Computed values

- TS2 of the aqueous Ga(OH)2(H2O)-OGa(OH)2(H2O) + Cl⁻ reaction (Ga–O cleavage, cluster model of Ga2O3), 3 further explicit waters, etchant at 1 mol/L, a path on which the metal first binds the new group; at this point: Ga-O breaks: B3LYP-D4/C-PCM interatomic distance r(Ga-O) for the bond to the departing group 2.646 Å, imaginary-mode frequency νi (magnitude) 90 1/cm